Computed values

At the r2SCAN+rVV10 level, a gain peak (mostly the symmetric C-H stretch of CH3 bonded to C) in the infrared difference spectrum (after less before, reacting groups only, field normal to the surface, 20 cm-1 line width) of the step O-H* + Mo(NtBu)2(NMe2)2 → O-Mo(NtBu)2(NMe2)* + HNMe2 on hydroxylated α-cristobalite SiO<sub>2</sub>(101) (single silanols, 4.9 OH/nm²) (1.6 nm² supercell) (remark: not checked against measurements; the product may have lower forms) shows an IR intensity gained per cell (single-line equivalent at equal height) of 46 km/mol.

According to r2SCAN+rVV10, one NH3 molecule in amorphous SiBCN with 8% H (modelled as Si28B24N54C8H10) (at one cell's lowest site, centred 2.24 Å from the nearest atom of the undisturbed glass, closest contact N to Si 2.05 Å, at rest) (remark: the glass is a bond-switching model; for the intact gas, which may also react with the glass) has a q<sub>Bader</sub>(molecule) of 0.04 e, a largest bond distance within the molecule of 1.028 Å, a largest shift in position of a host atom of 0.26 Å and a strain energy stored in the glass of 0.65 eV.

At the RPBE ΔSCF on r2SCAN+rVV10 geometries level, a surface Mo atom (bonded to 10 Mo, and to O and Cl of the adsorbate; 0.2 Å above the adsorbate-free surface's top heavy atom) beside intact adsorbed MoO2Cl2 on uncovered (110) face of molybdenum (coverage 0.89 × 10¹⁴ cm⁻²) (remark: its lab check passed, but had no case like this; partly dissociated, with a bond stretched by over 18%; at best metastable, as a reacted form is lower) shows an E<sub>B</sub>(Mo 3d5/2) (E<sub>F</sub> = 0, calibrated to one experimental line) of 228.06 eV and a XPS chemical shift of Mo 3d5/2 from the substrate component of 0.17 eV.

According to rev-vdW-DF2, the reaction SiH2N(CH3)2* → SiHN(CH3)2* + H* on Sc/Si-terminated ScSi(010) (axes c < a < b) (remark: the program warned about an electronic state) has a length of the breaking Si-H bond in the transition state of 1.83 Å, an imaginary frequency of the transition state (magnitude, rigid slab) of 70 1/cm, a transition-state net Bader charge of the adsorbate of -1.11 e and a ΔZPE‡ (forward) of -0.09 eV.

According to rev-vdW-DF2, CH<sub>2</sub>CNCH<sub>2</sub>(ads) → CH<sub>2</sub>CNCH(ads) + H(ads) on Al-terminated RuAl(100) (remark: this method missed its lab check; the barrier may be too low, as DFT didn't follow the whole path) has a barrier height from the adsorbed reactant to the transition state of 1.79 eV.

At the r2SCAN level, carbon [Fd-3m] (fully relaxed (111)[-1-12] shear deformation) shows a lowest vibrational frequency of a small supercell strained 26.2% in shear (rigid translations removed, imaginary shown as negative) of 15.32 THz.

At the LDA level, the perovskite phase of BiScO<sub>3</sub> (stress-free R3c reference state, axes a<sub>pc</sub> ≤ b<sub>pc</sub> ≤ c<sub>pc</sub>, monodomain at 0 K, fixed-strain boundary conditions) (remark: not checked against measurements; the cell is polar, so this may be a frozen ferroelectric's response) shows a relative permittivity ε<sub>r</sub> in the a direction from the D–E chord between ±1 MV/cm of 40.1, an a-axis polarisation induced by a field of 1 MV/cm in the less polarisable sense of 3.26 μC/cm², a stored energy density at 1 MV/cm along a (stiffer field polarity) of 1.60 J/cm³, a polarization change ΔP along a under 1 MV/cm applied in the dielectrically softer sense of 3.67 μC/cm² and a W<sub>st</sub> (1 MV/cm, E ∥ a, softer sense) of 1.86 J/cm³.

At the PBEsol ΔSCF on r2SCAN+rVV10 geometries level, a surface Al atom (bonded to 3 O, and to C of the adsorbate; 0.4 Å above the adsorbate-free surface's top heavy atom) beside intact adsorbed GaMe3 on bare α-Al2O3(0001) (coverage 0.73 per nm²) (remark: its lab check passed, but had no case like this; its calibration, in a metal, may not carry over; at best metastable, as a reacted form is lower) shows an Al 2p3/2 BE (vs. E<sub>vac</sub> of the adsorbate-free surface, one-point calibration to experiment) of 78.54 eV.